tetragonal Zn₂PAt (I4̄2d)
functional: DFT-PBEsol
me*: 0.09 mₑ

rhombohedral CuAlF₆(112̄0) surface (R3̄), film thickness 4.8 Å
functional: hybrid DFT (HSE06)
magnetization M: 0.0 μB/atom

tetragonal calcium tungstate (I4₁/a)
functional: DFT (r2SCAN)
calculated E_gap: 4.5 eV

monoclinic KBiO₂ (C2/c), Sn_Bi, 1 in every 8 substituted
functional: hybrid DFT (HSE06)
calculated widest band gap in the vicinity of the Fermi level: 1.569 eV
calculated occupied-unoccupied gap: 1.569 eV
net spin magnetic moment per cell: 1 μ_B
maximum site-projected spin moment: 0.128 μ_B

V3C2 (R-3c), (0001) surface, 4.6 Å film
functional: hybrid DFT (HSE06)
remark: doubtful: it includes the strain energy of another functional's geometry
surface formation energy: 3.4 J/m^2

Ba3SSe2 (C2/c), Sb substituting for S, 1 in 6
functional: revPBE0
calculated occupied-unoccupied gap: 1.515 eV
net spin magnetic moment per cell: 1 μ_B

orthorhombic Hf₅Zr₃N₈O₄ (Imm2)
functional: hybrid DFT (HSE06)
ΔH_mix relative to Hf₂N₂O (I4/mmm) and Zr₂N₂O (I4/mmm): 0.530 meV/atom

hexagonal YIr₃B₂ (P6/mmm)
functional: DFT (r2SCAN)
C33: 361.2 GPa
C44: 135.9 GPa
polycrystalline Poisson's ratio ν (Hill average): 0.275
longitudinal sound velocity vl (polycrystalline): 5.619 km s⁻¹
aggregate shear-wave velocity VS: 3.132 km s⁻¹
θD from elastic constants: 437.5 K